Ra2LaAsO6 (space group Fm-3m), elements: As and La | DFT-PBEsol | energy of the cheapest swap of As and La 3.82 eV